{"formula": "tetragonal Tl4SnTe3", "sg": "I4/mcm, No. 140", "experiment": "density = 8.6 g/cm³ (tetragonal, directly measured)", "xc": "r2SCAN+rVV10", "density [g/cm^3]": 8.63, "formation energy ΔEcp relative to the most competing phases [meV per atom]": 0, "cohesive energy per atom [eV/atom]": 2.88}
{"formula": "tetragonal Ta5Sn2Ge", "sg": "I4/mcm, No. 140", "xc": "r2SCAN", "density [g/cm^3]": 13.95, "formation energy ΔEcp relative to the most competing phases [meV per atom]": 62, "cohesive energy per atom [eV/atom]": 6.35, "DOS at EF [per eV per atom]": 0.45}
{"formula": "trigonal ordered CdSe0.8S0.2", "sg": "P3m1, No. 156", "xc": "r2SCAN+rVV10", "density [g/cm^3]": 5.45, "formation energy ΔEcp relative to the most competing phases [meV per atom]": 5, "cohesive energy per atom [eV/atom]": 2.79}
{"formula": "tetragonal CrNi", "sg": "P4/mmm, No. 123", "xc": "r2SCAN", "density [g/cm^3]": 7.89, "formation energy ΔEcp relative to the most competing phases [meV per atom]": 3, "cohesive energy per atom [eV/atom]": 4.07, "DOS at EF [per eV per atom]": 0.80}